At the HSE06 level, tetragonal NaNb3O10Sr2 (P4/mmm, #123) shows a computed band gap of 2.93 eV.

At the DD-PBE0 level, Zn4SSe2Te (Pmm2) (+1.2% shear strain between [100] and [010]) shows a computed band gap of 2.03 eV.

According to PBEsol, C15b Cu4MgSn (biaxial ε∥ = -1%, (001) plane) has a computed band gap of 0.00 eV.

At the HSE06 level, orthorhombic AlMn2Si (Immm, #71) (remark: doubtful: it relaxed to a cell whose proportions differ from the given one's by over 8%) shows a computed band gap of 0.00 eV.

At the PBEsol level, SrAlInSnO6 (R3) (+2% biaxial strain in the (11-20) plane, other dimensions held) shows a computed band gap of 2.72 eV.

At the DD-RSH-CAM level, cubic Ba2CaO6Se (Fm-3m, #225) (at the lattice parameters of Ba2SrSeO6) shows a computed band gap of 5.45 eV.

At the HSE06 level, BaAgBi (P63/mmc) shows a computed band gap of 0.00 eV.

At the HSE06 level, Ba2NF (R-3m) (at 6 GPa) shows a computed band gap of 1.67 eV.

According to r2SCAN, orthorhombic ordered In0.75Al0.25As (Pmm2, #25) has a computed band gap of 0.60 eV.

According to GW (G0W0 from PBE), H4PbNCl3 (R3) (at 12 GPa) has a computed band gap of 4.87 eV.

At the r²SCAN+rVV10 level, Sr2MnO2Cl2 (I4/mmm) (remark: doubtful: the gap is so narrow that the bands may be crossed or inverted) shows a computed band gap of 0.05 eV.

At the HSE12 level, monoclinic AuLaO2S (P2_1, #4) (biaxial ε∥ = -3.6%, (001) plane) shows a computed band gap of 2.61 eV.

According to GW (G0W0 from PBEsol), tetragonal ordered Li0.25Na0.75I (I-42m, #121) has a computed band gap of 6.09 eV.

According to HSE06, cubic PbSe2 (Pa-3, #205) has a computed band gap of 1.01 eV.

According to MN12-L, rhombohedral Cd2Hg2S5Zn (R3m, #160) (biaxial ε∥ = +1.5%, (0001) plane) has a computed band gap of 0.37 eV.

At the rSCAN level, orthorhombic BTi (Cmcm, #63) shows a computed band gap of 0.00 eV. In the lab, BTi (Pnma) shows a band gap of 0 eV (a metal, no gap).